Calculated properties

Compound & Symmetry & System & Theory & Remark & Result \\
\hline
BaBi$_{3}$ & No. 12 & (111) face & DFT (r2SCAN) & - & work function φ 3.46 eV \\
shandite-type Pd$_{3}$Tl$_{2}$S$_{2}$ & - & - & HSE06 with spin-orbit coupling & - & HSE06 energy gap without minus with spin-orbit interaction 0.00 eV \\
NbFeAl & Cmcm & - & DFT (r2SCAN) & - & modulus of elasticity in shear 88 GPa; Young's modulus E 222 GPa \\
HfTaSe & No. 129 & - & rVV10 & - & V/N 20.8 Å3/atom \\
Tl$_{9}$SmTe$_{6}$ & No. 87 & (100) face & r²SCAN+rVV10 & perhaps lowered by a distortion & surface energy σ 0.35 J/m2 \\
Nd$_{8}$Cr$_{7}$IrO$_{24}$ & No. 2 & - & r²SCAN+U & 4f moments left out & maximum local magnetic moment 2.39 μB; spontaneous magnetization 0.07 T; energy advantage of parallel spin alignment over the best alternative arrangement -35 meV per magnetic atom \\
Ca$_{3}$GeN$_{3}$ & No. 148 & neutral N vacancy, N-rich chemical potentials & DFT (r2SCAN) & - & energy of formation 2.20 eV \\
Hf$_{3}$BN$_{2}$ & No. 71 & - & DFT (r2SCAN) & - & formation energy -1.57 eV/atom \\
NdMg$_{3}$ & No. 225 & - & DFT (r2SCAN) & 4f moments left out & magnetic moment per atom 0.00 Bohr magnetons per atom \\
Zr5PdSb3 & P63/mcm & (11-22) surface & DFT (r2SCAN) & - & surface energy σ 1.40 J/m2 \\
PrAuGe & No. 186 & - & DFT (r2SCAN) & - & V/N 23.2 Å3/atom \\
MgZnO$_{2}$ & No. 26 & - & r²SCAN+rVV10 & - & V/N 11.7 Å3/atom \\